Simulation summary

Formula & Symmetry & System & Theory & Remark & Smallest-magnitude principal component of the carbon-13 HFC tensor [MHz] & ¹³C hyperfine tensor eigenvalue with the second-largest absolute value [MHz] & Largest-magnitude principal value of the ¹³C hyperfine tensor [MHz] & Core polarisation term of the ¹³C isotropic HFCC [MHz] \\
\hline
diamond (C) & - & substitutional boron adjacent to substitutional aluminum, charge -1, spin 1/2, about C3v symmetry, nucleus: C with 4 C at 1.52 to 1.55 Å, 2.28 Å from the atom with the most spin, mean of 3 alike & DFT-HSE06 & - & 34.5 & 34.6 & 48.6 & -3.87 \\
4H-SiC & P63mc & Mg on Si's site next to Sc on Si's site, 4H polytype, charge +1, spin 2, on the hexagonal site of Si and the quasi-cubic site of Si, about Cs symmetry, nucleus: C with 2 Si at 1.82 Å, 1 Mg at 2.09 Å and 1 Sc at 2.16 Å, 3.3 Å from the atom with the most spin & DFT-HSE06 & the ground state is unsure & -3.17 & -4.98 & 32.4 & -15.0 \\